| crystal | system | theory | remark | EA [eV] |
|---|---|---|---|---|
| GeSSe | sheet | r2SCAN meta-GGA | doubtful | 5.55 |